First-principles data

The reaction H* + H* → H2(g) (recombinative desorption) at the two atoms of one dimer (Si-H and Ge-H) on H-terminated Si(001)-(2×1) (lateral cell area of 2.36 nm²) was studied in transition-state theory on ωB97M-V//r2SCAN+rVV10 with a CCSD(T) cluster correction (remark: r2SCAN+rVV10 missed its lab check on barriers; a higher saddle may lie on the way; other bonds change too; the surface rearranged as it relaxed), where its common logarithm of the reaction rate constant over the barrier (s⁻¹) at T = 400 °C equals -5.1, its common logarithm of the reaction rate constant over the barrier (s⁻¹) at T = 600 °C equals -0.8, its common logarithm of the reaction rate constant over the barrier (s⁻¹) at T = 800 °C equals 1.9 and its common logarithm of the reaction rate constant over the barrier (s⁻¹) at T = 1000 °C equals 3.7.
The N_O–N_O complex in zinc oxide (C1 geometry, q = +2) was studied in PBEsol at r2SCAN's lattice (remark: the structure may be metastable in r2SCAN; the structure changed as it relaxed), where its length of the defect's N-N bond equals 1.126 Å.
Within r2SCAN+rVV10, the reaction O-H* + HfCp(NMe2)3 → O-Hf(C5H5)(NMe2)2* + HNMe2 (HfCp(NMe2)3 = (cyclopentadienyl)tris(dimethylamido)hafnium) at a full inhibitor layer of methanesulfonic acid (bound by MeSO3H + OH* → CH3SO3* + H2O; 4.2 per nm²) on amorphous HfO2 surface with an OH density of 6.7 nm⁻² (slab cell with a surface area of 1.19 nm²) (remark: not checked against measurements; a product has no bond to the surface, and might desorb; a surface atom is drawn up, over an unknown barrier; one patch of a glass that a learned potential made) is found to have an adsorbed-product state energy with respect to the isolated reactants of 0.38 eV and a reaction energy between isolated reactants and isolated products of 0.47 eV.
the fourth intermediate in the aqueous cleavage of the Si-N bond of SiF3-N(SiH3)2 (a cluster model of silicon nitride) by H2SO4 (3 further explicit waters, etchant at 1 mol/L, its parts already together, associative path; at this point: adduct) was studied in ωB97M-V/SMD//B3LYP-D4, where its Wiberg bond index (WBI) for the Si-N bond to the departing group equals 0.43, its central Si atomic charge (IAO) equals 1.92 e and its partial charge on the leaving nitrogen from intrinsic atomic orbital analysis equals -1.09 e.
Within r2SCAN ΔSCF on r2SCAN+rVV10 geometries, a surface Si atom (bonded to 3 O, and to F of the adsorbate; 1.2 Å below the adsorbate-free surface's top heavy atom) beside reacted HfF4 (split into F2Hf (on O) and 2 × F (on Si)) on dried amorphous SiO2, with strained, exposed Si and 1.4 free OH per nm² (coverage 0.69 per nm²) (remark: its lab check passed, but had no case like this; one small patch, and a learned potential made the glass; the surface is metastable, as it has a lower form; other products may be lower) is found to have a BE(Si 2p3/2) relative to E_vac of the surface prior to adsorption (single-line experimental calibration) of 108.72 eV, a XPS chemical shift of Si 2p3/2 from the substrate component of -0.09 eV, an initial-state Si 2p3/2 chemical shift referenced to the substrate signal of -0.38 eV and a relaxation contribution to the Si 2p3/2 chemical shift with respect to the substrate peak of 0.29 eV.
Within r2SCAN meta-GGA, an unsupported 0.94-nm-thick nanosheet with (110) faces, made of niobium (Im-3m) (conduction along [001] at 300 K, 4 atomic planes thick) (remark: not checked against measurements) is found to have a ballistic conductance per width G/W at -0.2 eV relative to the Fermi level of 21.8 G₀/nm, a ballistic conductance per width G/W at -0.1 eV relative to the Fermi level of 21.0 G₀/nm, a ballistic conductance per width G/W at +0.1 eV relative to the Fermi level of 18.8 G₀/nm and a ballistic conductance per width G/W at +0.2 eV relative to the Fermi level of 17.5 G₀/nm.
Within HSE06 hybrid DFT, the point defect Na_Ga in gallium nitride (lowest-energy structure taken separately for each charge) (remark: not checked against measurements) is found to have a relaxation volume ΔV_rel of the 0 charge state of 8.9 Å3, a rate of change of formation energy with (001) in-plane biaxial tensile strain at charge 0 of -164 meV/% and a dE_f/dε (uniaxial stress ∥ [100], tensile ε > 0, q = 0) of -56 meV/%.
Within rev-vdW-DF2, the dissociation of adsorbed CH3CH2C into adsorbed CH3CHC and H on Ru(10-11) (remark: not checked against measurements) is found to have a reaction energy for separately adsorbed reactants and products of -0.02 eV.
Within HSE06 ΔSCF on r2SCAN+rVV10 geometries, a surface Al atom (bonded to 3 N, and to C of the adsorbate; 0.1 Å above the adsorbate-free surface's top heavy atom) beside intact adsorbed AlMe3 on bare AlN(10-10) (coverage 1.08 per nm²) (remark: its lab check passed, but had no case like this; its calibration, in a metal, may not carry over; at best metastable, as a reacted form is lower) is found to have a BE(Al 2p3/2) relative to E_vac of the surface prior to adsorption (single-line experimental calibration) of 77.98 eV.
an extra Ni atom in amorphous Al2O3 (charge +1, mean over cells) was studied in r2SCAN meta-GGA (remark: a learned potential made the glass), where its Bader charge of Ni at the migration saddle point equals 0.54 e, its M_tot at the migration TS equals 1 μB, its nearest-neighbor distance of Ni at the transition state of migration equals 1.92 Å and its elastic strain energy of the glass network at the migration transition state equals 2.02 eV.
the gas-phase EI fragmentation of Ru(allyl) giving Ru⁺ + allyl• + 2e⁻ was studied in PBE0-D3(BJ)//ωB97X-D3(BJ) (remark: not checked against measurements; an atom's spin-orbit lowering may be too small), where its thermodynamic threshold energy at 0 K equals 9.91 eV.
Within DFT (PBEsol), the band of the symmetric C-H stretch of CH3 bonded to Si (one mode per cell) at the reacting site before the step SiH2CH3* → SiH* + CH4(g) (at two bonded surface atoms (Si-SiH2CH3 and Si-H)) on otherwise H-covered Si(110) (1.3 nm² cell) (remark: not checked against measurements) is found to have a surface-normal component of the infrared intensity per cell of 1.7 km/mol.
B1-phase Al0.83Sc0.17N with Gd occupying 12.5% of cation sites (fully relaxed, single Al34Sc8Gd6N48 SQS) was studied in r2SCAN+rVV10, where its ECN of Al equals 5.4, its average first-shell bond length of Al equals 2.050 Å, its ECN of Sc equals 5.7, its average first-shell bond length of Sc equals 2.179 Å, its ECN of Gd equals 5.8 and its average first-shell bond length of Gd equals 2.317 Å.
An In atom (with a share of the trapped electrons; neighbours O at 2.17, 2.22, 2.23 and 2.27 Å; nearest metal Ga at 2.73 Å; 1.53 Å from the defect) at an O vacancy (charge 0; the missing O was bonded to 2 In and 1 Ga; nearest metals In at 1.5 Å, Ga at 1.7 Å, In at 2.5 Å, Zn at 3.2 Å and In at 3.5 Å) in underdense amorphous InGaZnO4 of density 5.53 g/cm³ was studied in r2SCAN ΔSCF (remark: not checked against measurements; a learned potential made the glass), where its In 3d core-level binding energy shift relative to the In average in the defect-free film equals -0.19 eV.
Within r2SCAN+rVV10, the band of the symmetric N-C stretch of CH3 bonded to N (mixed with the rock of CH3 bonded to N; 2 modes per cell) at the reacting site after the step N-H* + HfCp(NMe2)3 → N-Hf(C5H5)(NMe2)2* + HNMe2 on β-Si3N4(0001) with NH2 and NH coverages of 6.0 and 6.0 nm⁻² (A_cell = 1.5 nm²) (remark: the product may have lower forms) is found to have a mean bond length ⟨r⟩ of the stretching bonds of 1.452 Å, a Cartesian IFC between the bonded atoms in the bond direction of 19.8 eV/Å² and a proportion of the band due to the named motion of 55 %.
the formation of 2 carbon adatoms from surface-bound C2 on the molybdenum (111) face was studied in optB88-vdW//rev-vdW-DF2 (remark: the same calculation in rev-vdW-DF2 missed its lab check), where its Ea from the adsorbed reactant equals 1.94 eV.
the reaction of the F⁻ anion with SiH(OH)2–GeH3 (model compound for SiGe) that cleaves the Si–Ge linkage in water (explicit solvation by 3 further H2O, 1 mol dm⁻³ etchant, by an associative mechanism) was studied in PBE0-D3(BJ)/SMD//B3LYP-D4 (remark: this method missed its lab check; in ωB97M-V/SMD it lies below a neighboring minimum, so is no barrier from that side), where its Gibbs energy at 25 °C of the second transition state, where the silicon–germanium bond breaks, referenced to infinitely separated reactants equals 30.5 kJ/mol.
Within optB88-vdW//r2SCAN+rVV10, MoCl5 adsorbed on a full inhibitor layer of ethanol (bound by EtOH → C2H5O* + ½ H2; 6.7 per nm²) on bare TiN(100) (1.78 nm² cell) (remark: not checked against measurements; the adsorbed precursor is ionized, so this holds only at about one per cell) is found to have an adsorption energy for molecular (undissociated) adsorption, negative if favourable of -1.48 eV.
A random distribution of P on the Si sublattice of titanium disilicide (Fddd) (c = 2.9/100 per lattice site, or 4% relative to Si sites only) was studied in DFT (PBEsol), where its N(EF) equals 0.36 states/(eV atom).
Within B3LYP-D4/C-PCM, the first transition state in the aqueous cleavage of the Sn-O bond of Sn(OH)3-OSn(OH)2CH3 (a cluster model of a tin-oxo resist) by HF (3 further explicit waters, etchant at 1 mol/L, a path on which the metal first binds the new group; at this point: Sn-F forms) is found to have a distance between the central Sn and the leaving O of 1.964 Å, an imaginary frequency (absolute value) of 89 cm⁻¹, a tin–fluorine separation along the forming bond of 2.931 Å and a forming bond–leaving group bond angle of 81 degrees.
*WF6 + *B → *WF5 + *BF on W(110) was studied in RPBE//rev-vdW-DF2 (remark: an adsorbed state has a lower form, perhaps behind a barrier; DFT didn't follow the whole path), where its ΔE‡ from the separately adsorbed reactants equals 0.73 eV.
Within r2SCAN+rVV10, polar orthorhombic (Pca21) Hf0.5Zr0.5O2 ((111) film at -2% biaxial strain, one quasi-random Hf16Zr16O64 cell, single domain, axis 1 the long one and 3 along the polarization as counted from fluorite) (remark: not checked against measurements) is found to have a d33,f (clamped film, out-of-plane) of -3.10 pm/V.
Within r2SCAN+rVV10, a vacuum-separated Hf0.5Zr0.5O2 (112) slab containing 8 cation planes and constructed from the tetragonal structure (space group P42/nmc) (hkl for a 3.6 × 3.6 × 5.2 Å cell, Hf/Zr planes alternating, +3 O (peroxide) per face per 37 Å²) (remark: not checked against measurements; it may have no barrier to the lower form; only metastable) is found to have an average bond length in cation layer 1 from the surface with the higher vacuum level of 2.148 Å, an average bond length in cation layer 2 from the surface with the higher vacuum level of 2.123 Å, an average bond length in cation layer 3 from the surface with the higher vacuum level of 2.177 Å, an average bond length in cation layer 4 from the surface with the higher vacuum level of 2.136 Å, an average bond length in cation layer 5 from the surface with the higher vacuum level of 2.136 Å and an average bond length in cation layer 6 from the surface with the higher vacuum level of 2.178 Å.
Within ωB97M-V/SMD//B3LYP-D4, the rupture of the Si–N linkage of Si(NH2)2(OH)-NHSiH3, a molecular model of silicon nitride, by F⁻ together with NH4⁺ in aqueous medium (associative reaction path, 1 M etchant as a preformed complex, 3 added explicit waters) (remark: this method missed its lab check; in ωB97M-V/SMD it lies below a neighboring minimum, so is no barrier from that side) is found to have a ΔG‡(TS2, H transfer) measured from the separated reactants at 25 °C of 26.3 kJ/mol and a Gibbs free energy of TS3 (H transfer) relative to the separated reactants at 25 °C of -0.5 kJ/mol.